Simulation summary

Cu2ScAlO4 (R-3m, no. 166), 1 + 1 superlattice
functional: BLYP
mean electron mass: 0.56 m_e

Ta2Zn3Pt3 (Pmc21, no. 26), 2 + 2 superlattice
functional: MACE-MPA-0 (machine-learned potential)
bulk modulus: 140 GPa

LaPd2SbP (P4/nmm, no. 129)
functional: PET-OMat-S (machine-learned potential)
energy of formation: -1.0 eV/atom

AgInSe2 (Pmn21)
functional: HSE06
density of states within about 0.4 eV of the Fermi level: 0.037 states/eV per atom

Ti2MgZnGa2 (P-6m2), 1 + 1 superlattice
functional: r2SCAN+D3(BJ)-ATM
energy of formation: -0.3 eV/atom

NbRuO4 (Cmmm, no. 65), 1 + 1 superlattice
functional: r2SCAN
density: 6.375 g/cm³
mean distance to the nearest neighbour: 2.000 Å
lattice constant a: 6.508 Å
lattice constant b: 6.606 Å
lattice constant c: 3.126 Å
mean distance from Ru to its 6 nearest neighbours: 2.019 Å

MgTiIrZn (F-43m, no. 216)
functional: LDA
volume: 14 Å³/atom

MgGeAs2 (I-42d, no. 122)
functional: PET-MAD-S 1.6 (machine-learned potential)
volume: 25 Å³/atom

NiRuAl3 (Cmmm, no. 65), 1 + 1 superlattice
functional: BEEF-vdW
volume: 13 Å³/atom

TaNbPd2 (Pccm, no. 49), 2 + 2 superlattice
functional: r2SCAN
energy of formation: -0.3 eV/atom

Ti4Sn2CP (P-6m2, no. 187), 2 + 2 superlattice
functional: PET-OMat-S (machine-learned potential)
volume: 17 Å³/atom

La2Rh2Pd2BiSbAs2 (P4mm), 1 + 1 superlattice
functional: r2SCAN
energy of formation: -1.0 eV/atom

Hf2TaNbSi2 (Pma2, no. 28), 2 + 2 superlattice
functional: HSE06
calculated band gap: 0.0 eV

Pt3Cu2 (R-3m, no. 166)
functional: r2SCAN
volume: 14 Å³/atom

VRh3 (Pm-3m, no. 221)
functional: r2SCAN+rVV10
calculated band gap: 0.0 eV

TiNbW2C3 (Cm, no. 8), 1 + 1 superlattice
functional: PET-MAD-S 1.6 (machine-learned potential)
energy of formation: -0.5 eV/atom

Re2AlGaSi2 (P4mm, no. 99), 1 + 1 superlattice
functional: SCAN
remark: doubtful: it includes the strain energy of another functional's geometry
energy of formation: -0.4 eV/atom

CoNiSi2 (Pmm2, no. 25), 3 + 3 superlattice
functional: PBEsol
mean distance from Co to its 10 nearest neighbours: 2.469 Å

Cr2Ru3Rh3Zn4 (Pmmm, no. 47), 2 + 2 superlattice
functional: PBEsol
density: 10.38 g/cm³
mean distance to the nearest neighbour: 2.532 Å
lattice constant a: 2.937 Å
lattice constant b: 9.075 Å
lattice constant c: 11.73 Å
mean distance from Rh to its 8 nearest neighbours: 2.578 Å

AgHgAlGaO4 (P3m1, no. 156), 1 + 1 superlattice
functional: SevenNet-l3i5 (machine-learned potential)
volume: 13 Å³/atom

Mg2Zn2S2SeTe (Pm, no. 6), 2 + 2 superlattice
functional: PET-OMat-S (machine-learned potential)
shear modulus (Hill average): 20.50 GPa
Young's modulus (Hill average): 54.18 GPa
Poisson's ratio (Hill average): 0.321
longitudinal speed of sound in a polycrystal: 4.554 km/s
transverse speed of sound in a polycrystal: 2.337 km/s
elastic Debye temperature: 266.9 K

KGdS2 (R-3m, no. 166)
functional: r2SCAN
net moment: 1.8 μB/atom

CoIn2 (I4/mcm)
functional: r2SCAN
remark: doubtful
energy of formation: 0.0 eV/atom

ScAlTe3 (Imm2, no. 44), 1 + 1 superlattice
functional: r2SCAN
volume: 39 Å³/atom